Computed values

Within HSE, the (210) surface of MgNiO2 (space group P4/mmm) (ending in NiO over MgO, from the bulk band edges) is found to have an electron affinity of 1.41 eV.
The (1 1 0) surface of chalcopyrite Ga0.5Al0.5As (terminated by GaAlAs2 over GaAlAs2, from the bulk band edges) was studied in HSE, where its electron affinity equals 3.48 eV.
The (1 1 0) surface of PbSe2 (space group Pa-3) (terminated by Se over Pb (out of Pb2Se2) and Se, from the bulk band edges) was studied in HSE, where its electron affinity equals 3.62 eV.
The (0 1 1) surface of C12H8Ca2O6 (space group P21/c) (terminated by HO over H, CH, C (out of CH), C (out of CHO) and H2O, from the bulk band edges) was studied in HSE, where its electron affinity equals 2.97 eV.